Simulation summary

| Compound | Case | Method | Remark | Electronic adsorption energy ΔE_ads, exothermic negative [eV] |
|---|---|---|---|---|
| CH₄ on the fluorinated anatase TiO₂(001) surface (terminal F, 4.7 per nm²) | not dissociated, surface concentration 0.78E14 cm-2 | ωB97M-V//r²SCAN+rVV10 | not checked against measurements; the real surface's reconstruction is left out | -0.18 |